Computed values

According to r2SCAN+rVV10, Mg-Zr co-doped h-BN-like GaN (16.7% Mg, 16.7% Zr of cation sites), constrained to be planar (Ga₃₂Mg₈Zr₈N₄₈ SQS supercell, one configuration, coherent with wurtzite (0001) at -2% biaxial strain) (remark: not checked against measurements) has a lattice constant a of 3.221 Å and a lattice constant c of 5.110 Å. At the GGA-PBEsol level, zinc blende GaN co-doped with 4.17% Li and 8.33% Si on the cation sites (stress-free, Ga₄₂Si₄Li₂N₄₈ SQS supercell, one configuration) (remark: not checked against measurements) shows a lattice constant a of 4.472 Å. According to r2SCAN+rVV10, zinc blende GaN with Mg on 16.7% of the cation sites and Sn on 16.7% of the cation sites (stress-free, one quasi-random Ga32Mg8Sn8N48 cell) (remark: not checked against measurements) has a lattice constant a of 4.594 Å. According to GGA-PBEsol, zinc blende AlN co-doped with 12.5% Ga and 12.5% Gd on the cation sites (stress-free, Al₃₆Ga₆Gd₆N₄₈ SQS supercell, one configuration) (remark: not checked against measurements) has a lattice constant a of 4.503 Å.